Computed values

Task: estimate the DFT-HSE06 result for the (100) Rb3O4F surface (I4/mmm, #139) (6.1 Å film).
Answer: electronic density of states near the Fermi level (within about 0.2 eV) 0.506 states/eV per atom

Task: estimate the N12 result for the (110) surface of IrRhNi2Al4 (P4/mmm) (6.2 Å film).
Answer: electron work function 4.56 eV

Task: estimate the DFT (LDA) result for the (10-11) Ni3Sn2 surface (R-3m, #166) (13.2 Å film).
Answer: electronic density of states near the Fermi level (within about 0.2 eV) 0.707 states/eV per atom

Q: What does r²SCAN+SOC give for Li substituting for Mg (next to 2 Ca and 10 Mg) in CaMg14Hf (P-6m2) (1 in 28) (remark: doubtful: it includes the strain energy of another functional's geometry)?
A: The energy of substitution is 0.00 eV.

Q: What does DFT-PBEsol give for Pd substituting for Ag in La4AgZn3 (P4/mmm) (1 in 4)?
A: The electronic density of states near the Fermi level (within about 0.4 eV) is 0.948 states/eV per atom.

Q: What does DFT-HSE06 give for Ni_{Al} in orthorhombic gadolinium aluminate (1 in 8)?
A: The computed energy gap between occupied and unoccupied states is 2.534 eV, the net μ_spin per cell is 57 μB and the maximum spin magnetic moment on a single atom is 6.940 μB.

Q: What does DFT-HSE06 give for the (110) MnPdGa2 surface (P4/mmm, #123) (7.9 Å film)?
A: The electronic density of states near the Fermi level (within about 0.2 eV) is 0.341 states/eV per atom, the spin polarisation of the electronic states near the Fermi level is -6.05 % and the maximum spin magnetic moment on a single atom is 3.965 μB.

Task: estimate the r²SCAN+D3(BJ) result for Hf5Ga2C3 (C2/m, #12).
Answer: electronic density of states near the Fermi level (within about 0.4 eV) 0.250 states/eV per atom